First-principles data

Task: estimate the Boltzmann equation in r2SCAN+U result for spinel CoGa₂O₄ (temperature: 300).
Answer: mean width of the phonons, as a share of their frequency, at 300 K by the Boltzmann equation in r2SCAN+U 1.54 % and share of the lattice thermal conductivity that is tunnelling between modes at 300 K by the Boltzmann equation in r2SCAN+U 3.34 %

Q: What does DFT-r2SCAN give for Sr2Pt2Cu (Immm)?
A: The bulk modulus is 77 GPa.